Task: estimate the r2SCAN+rVV10 result for SiMe3Cl adsorbed on fluorinated bixbyite Y2O3(111), with 3.1 bridging F per nm² (coverage 0.52 per nm², intact) (remark: at best metastable, as a reacted form is lower in r2SCAN+rVV10).
Answer: distortion energy of the surface on adsorption 0.09 eV, adsorbate strain energy (distortion/interaction analysis) 0.06 eV, interaction energy (E_int) of the distorted fragments, adsorbate and surface -1.07 eV and nonlocal correlation contribution to the adsorption energy (dispersion) -0.34 eV

Task: estimate the r2SCAN+rVV10 result for BuNH2 adsorbed on amorphous SiO2 with 4.1 F per nm² (coverage 0.69 per nm², intact) (remark: distant slab atoms move, so it may depend on the cell's size; one small patch, and a learned potential made the glass; the surface is metastable, as it has a lower form).
Answer: distortion energy of the surface on adsorption 2.08 eV, adsorbate strain energy (distortion/interaction analysis) 0.05 eV, interaction energy (E_int) of the distorted fragments, adsorbate and surface -3.10 eV and nonlocal correlation contribution to the adsorption energy (dispersion) -0.32 eV

Task: estimate the r2SCAN+rVV10 result for HfCp2Me2 adsorbed on amorphous HfO2 with 6.7 OH per nm² (coverage 0.84 per nm², intact) (remark: one small patch, and a learned potential made the glass).
Answer: distortion energy of the surface on adsorption 0.08 eV, adsorbate strain energy (distortion/interaction analysis) 0.08 eV, interaction energy (E_int) of the distorted fragments, adsorbate and surface -1.37 eV and nonlocal correlation contribution to the adsorption energy (dispersion) -0.77 eV

Q: What does r2SCAN+rVV10 give for SiH3(NMe2) adsorbed on fluorinated rutile TiO2(110), with 5.2 terminal F and 5.2 bridging F per nm² (coverage 0.87 per nm², intact) (remark: the gap nearly closes, so it's sensitive to the cell and method; the surface is metastable, as it has a lower form; at best metastable, as a reacted form is lower in r2SCAN+rVV10)?
A: The distortion energy of the surface on adsorption is 0.15 eV, the adsorbate strain energy (distortion/interaction analysis) is 0.08 eV, the interaction energy (E_int) of the distorted fragments, adsorbate and surface is -0.95 eV and the nonlocal correlation contribution to the adsorption energy (dispersion) is -0.31 eV.

Q: What does r2SCAN+rVV10 give for RuCp2 adsorbed on a free monolayer of WS2 (coverage 0.72 per nm², intact)?
A: The distortion energy of the surface on adsorption is 0.00 eV, the adsorbate strain energy (distortion/interaction analysis) is 0.00 eV, the interaction energy (E_int) of the distorted fragments, adsorbate and surface is -0.47 eV and the nonlocal correlation contribution to the adsorption energy (dispersion) is -0.36 eV.

Q: What does r2SCAN+rVV10 give for octafluorocyclobutane adsorbed on bare NiAl(110) (coverage 1.08 per nm², intact)?
A: The distortion energy of the surface on adsorption is 0.00 eV, the adsorbate strain energy (distortion/interaction analysis) is 0.01 eV, the interaction energy (E_int) of the distorted fragments, adsorbate and surface is -0.33 eV and the nonlocal correlation contribution to the adsorption energy (dispersion) is -0.26 eV.

Q: What does r2SCAN+rVV10 give for adsorbed PCl3 on unpassivated Si(100) with a p(2×2) buckled-dimer reconstruction (coverage 0.85 per nm², intact) (remark: at best metastable, as a reacted form is lower in r2SCAN+rVV10)?
A: The distortion energy of the surface on adsorption is 0.13 eV, the adsorbate strain energy (distortion/interaction analysis) is 0.11 eV, the interaction energy (E_int) of the distorted fragments, adsorbate and surface is -1.34 eV, the nonlocal correlation contribution to the adsorption energy (dispersion) is -0.32 eV, the ΔZPE of adsorption is 0.03 eV and the highest-frequency harmonic mode of the adsorbate is 529 1/cm.

Q: What does r2SCAN+rVV10 give for SiCl4 on mixed F/NH-terminated β-Si3N4(0001), 6.0 F and 6.0 NH per nm² (coverage 0.67 per nm², intact)?
A: The distortion energy of the surface on adsorption is 0.00 eV, the adsorbate strain energy (distortion/interaction analysis) is 0.00 eV, the interaction energy (E_int) of the distorted fragments, adsorbate and surface is -0.39 eV, the nonlocal correlation contribution to the adsorption energy (dispersion) is -0.27 eV, the ΔZPE of adsorption is 0.01 eV and the highest-frequency harmonic mode of the adsorbate is 615 1/cm.